First-principles data

a-InGaZnO4, O atom (neighbours Ga at 1.89 Å (which has 4 O), Ga at 1.91 Å (4 O), Zn at 2.08 Å (4 O), Zn at 2.14 Å (4 O); 2.8 Å from the defect) at an O vacancy (charge 0; the missing O was bonded to 2 Ga and 1 Zn; nearest metals Ga at 1.3 Å, Zn at 1.9 Å, Ga at 2.5 Å, Ga at 3.1 Å and Zn at 3.4 Å), 1 eV broadening, energy scale calibrated to ZnO's measured peak by r2SCAN with half a core hole (remark: such values missed their lab check; a learned potential made the glass) → oxygen K-edge photoabsorption onset (defined by σ reaching 0.25 Mb) 532.95 eV, O K-edge absorption centroid position in the 528–548 eV window 539.04 eV, O K-edge NEXAFS peak position (1st of 2) 535.6 eV, energy of the 2nd of 2 peaks in the O K-edge XANES 546.2 eV